{"formula": "La3Ti2Ge4N11", "sg": "P4bm", "xc": "Meep, on r²SCAN with the gap of HSE06", "zone efficiency of a planar lens at 532 nm [%]": 58}
{"formula": "Zn2SiSe4", "sg": "I-4", "xc": "Meep, on r²SCAN+rVV10 with the gap of HSE06", "zone efficiency of a planar lens at 532 nm [%]": 72}
{"formula": "titanium(IV) oxide-OI", "sg": "Pbca", "xc": "Meep, on r²SCAN with the gap of HSE06", "zone efficiency of a planar lens at 532 nm [%]": 67}
{"formula": "pyrochlore calcium pyrotantalate", "xc": "Meep, on r²SCAN with the gap of HSE06", "zone efficiency of a planar lens at 532 nm [%]": 31}
{"formula": "PbTiWO6", "sg": "P21/c", "xc": "Meep, on r²SCAN with the gap of HSE06", "zone efficiency of a planar lens at 532 nm [%]": 65}